Computed values

CsZr₈W₆₀Bi₈ [Cmmm] was studied in r2SCAN+rVV10, where its theoretical density equals 15.48 g cm⁻³, its formation energy with respect to competing phases equals 75 meV atom⁻¹, its cohesive energy of the solid equals 7.48 eV atom⁻¹ and its density of states at the Fermi energy equals 0.39 per eV per atom. Within r²SCAN, AcTiO₃ [Pm3̄m] (remark: the magnetic order is undecided) is found to have a highest magnetic moment on any atom of 0.33 μB, a net magnetization of 0.00 T, an abs(P(EF)) of 0.00 % and an energy by which FM order is favored over the best competing order of -5 meV per magnetic atom. Within r²SCAN, a neutral O vacancy in Lu7HfW11SbO48 [P1] (O-rich) is found to have an E_f of 2.1 eV. Within r²SCAN, NaLa₂CoO₆ [P2₁/c] (remark: the magnetic order is undecided) is found to have a net magnetic moment μ of 0.0 μB/atom. Within r2SCAN+U, Zn₃FeO₄ [Pmn2₁] is found to have a modulus of elasticity in shear of 32 GPa and a Young's modulus of 89 GPa. Zr3W2Si3C [P63/mcm] was studied in r²SCAN, where its atomic volume equals 15 A^3/atom. Cu₄Al [P2₁3] was studied in r²SCAN, where its atomic volume equals 12 A^3/atom. Ba₅CuAs₃ [P6₃/mcm] was studied in r2SCAN+rVV10, where its atomic volume equals 34 A^3/atom. Within r2SCAN+rVV10, AcTe₂ [P2₁/c] is found to have a net magnetic moment μ of 0.0 μB/atom. NaTaTe2 [P21/m] was studied in r2SCAN+rVV10, where its ΔEf equals -0.6 eV atom⁻¹. The (0001) surface plane of ZnTa₄S₈ [P6₃/mmc] (sites: 1) was studied in RPA, on RPBE's structures, where its hydrogen adsorption energy in the random phase approximation equals -0.79 eV. Ta₄Ni₄₈Ge₁₂C [Cmmm] (ISPIN = 1) was studied in r²SCAN, where its ΔEf equals -0.2 eV atom⁻¹. Y₂GaSi [P2₁/m] was studied in r²SCAN (remark: the magnetic order is undecided), where its net magnetic moment μ equals 0.0 μB/atom. Within r2SCAN+rVV10, CuHg₂AlSe₄ [I4̄] is found to have a ΔEf of -0.5 eV atom⁻¹. Within r²SCAN, YCu₃Au₂ [R3m] is found to have a B0 of 131 GPa. Within derived from HSE06, and from the study of a defect (r2SCAN+rVV10, against HSE06's band edges), a substitutional Ge impurity at the As site in BiAs₃O₆ [P2₁] is found to have an impurity acceptor level depth, measured from the closest band edge of 1.83 eV. Within r2SCAN+U, CrTi₂₃O₄₈ [P1] (remark: the magnetic order is undecided) is found to have a highest magnetic moment on any atom of 1.59 μB. Within HSE06, La2SnO [P21/c] is found to have a theoretical band gap of 0.0 eV. Within HSE06, Mg₂Zn₂Te₃Se [P4̄m2] is found to have a theoretical band gap of 2.3 eV. Within HSE06, SrBON [R3c] is found to have a theoretical band gap of 4.7 eV. Within DD-RSH-CAM with spin-orbit coupling, CuHgBeAlTe₄ [I4̄] is found to have a theoretical band gap of 1.9 eV. Within r²SCAN, NaIrO3 [R-3] is found to have a theoretical band gap of 0.1 eV. Li2CdSnS4 [Pmn21] was studied in HSE06+D3, where its theoretical band gap equals 3.2 eV. In experiments on it, the optical gap is 3.26 eV (diffuse-reflectance spectroscopy). Sr4CaSi3 [I4/mcm] was studied in r²SCAN, where its ΔEf equals -0.5 eV atom⁻¹.